## a-InGaZnO<sub>4</sub> cooled at a rate of 270 × 10¹² K/s, Ga atom (bonded to 4 O at 1.83 to 1.90 Å), quenched, defect-free, sample ID 1
r2SCAN results
remark: such values missed their lab check; a learned potential made the glass
nuclear quadrupole coupling constant C_Q of ⁷¹Ga: 30.3 MHz
electric-field-gradient (EFG) asymmetry η: 0.37